{"formula": "PdAuSnSb", "case": "(11-20) film, about 8 Å thick, with Pb for the outermost Sn", "xc": "PBEsol", "work function [eV]": 4.43}
{"formula": "VCrMnGe", "sg": "F-43m", "case": "(110) surface, 6.1 Å film", "xc": "r2SCAN+rVV10", "remark": "doubtful", "work function [eV]": 4.73}
{"formula": "orthorhombic MnAu₂Sn₆ (0 0 1)", "sg": "Immm", "case": "21.4 Å film", "xc": "HSE06", "remark": "doubtful", "work function [eV]": 4.37}
{"formula": "monoclinic RuOsTe₄ (1 1 0)", "sg": "P2/m", "case": "6.4 Å film", "xc": "PBEsol", "work function [eV]": 4.58}
{"formula": "monoclinic La₂Ni (1 1 0)", "sg": "C2/m", "case": "14.0 Å film", "xc": "HISS", "remark": "doubtful: the cells may differ in a second way, such as a distortion that only some of them made, so their differences needn't come from the stated change", "work function [eV]": 2.81}
{"formula": "trigonal Sr₂Ni₃ (11-20)", "sg": "P-3m1", "case": "8.1 Å film", "xc": "SG4", "work function [eV]": 2.72}
{"formula": "Ti5Te4", "sg": "I4/m", "case": "(101) surface, 10.3 Å film", "xc": "HSE06", "work function [eV]": 3.58}
{"formula": "Fe8Ga", "sg": "I4/mmm", "case": "(110) surface, 11.9 Å film", "xc": "r²SCAN", "work function [eV]": 4.76}
{"formula": "hexagonal MgAu₂Ga (10-10)", "sg": "P6₃/mmc", "case": "7.6 Å film", "xc": "r²SCAN", "work function [eV]": 4.38}
{"formula": "orthorhombic Sc₅AsSe₄ (1 0 0)", "sg": "Immm", "case": "3.8 Å film", "xc": "PBEsol", "remark": "doubtful: the cell's symmetry or starting geometry may have kept it from a lower structure", "work function [eV]": 3.36}
{"formula": "ScPtAgZn", "case": "(110) film, about 9 Å thick, with Cd for the outermost Ag", "xc": "PBEsol", "work function [eV]": 3.99}
{"formula": "Hf₃RhCo₂Al₃", "case": "(10-10) slab, about 12 Å thick (on the ordered crystal's own axes), with Zr for the outermost Hf", "xc": "HISS", "work function [eV]": 3.90}
{"formula": "Ba2Pd6CuP", "sg": "R-3m", "case": "(10-10) surface, 7.8 Å film", "xc": "r²SCAN", "work function [eV]": 3.56}
{"formula": "tetragonal RhPt₄ (1 1 0)", "sg": "I4/m", "case": "8.7 Å film", "xc": "r²SCAN", "work function [eV]": 5.36}
{"formula": "MoNiB₂", "case": "(001) slab, about 13 Å thick (on the ordered crystal's own axes), with Ir for the outermost Ni", "xc": "vdW-DF", "work function [eV]": 4.22}
{"formula": "tetragonal Mg₄Ga₂N (1 1 0)", "sg": "I4₁/amd", "case": "6.0 Å film", "xc": "PBEsol", "work function [eV]": 3.60}
{"formula": "TiZnGa", "case": "(11-20) film, about 8 Å thick, with Al for the outermost Ga", "xc": "HSE06", "work function [eV]": 4.62}
{"formula": "RuNi2Cu2Al5", "case": "(110) film, about 8 Å thick (on the ordered crystal's own axes), with Pt for the outermost Al", "xc": "r²SCAN", "work function [eV]": 4.98}
{"formula": "tetragonal VTe₄", "sg": "P4/nbm", "case": "atomically thin sheet, 2 layers", "xc": "LDA", "work function [eV]": 5.24}
{"formula": "Fe5Ir", "sg": "Cmmm", "case": "(010) surface, 4.3 Å film", "xc": "r²SCAN", "work function [eV]": 3.50}
{"formula": "rhombohedral LaHfAs₂ (11-20)", "sg": "R-3m", "case": "10.0 Å film", "xc": "optB86b-vdW", "work function [eV]": 3.53}
{"formula": "orthorhombic Ca₄AuSnN₂ (0 1 0)", "sg": "Amm2", "case": "7.0 Å film", "xc": "HSE06", "work function [eV]": 2.89}
{"formula": "SmOF", "sg": "R-3m", "case": "(0001) surface, 12.8 Å film", "xc": "PBEsol", "work function [eV]": 4.95}
{"formula": "CaAu2Si2", "sg": "I4/mmm", "case": "(100) surface, 8.6 Å film", "xc": "PBEsol", "work function [eV]": 4.24}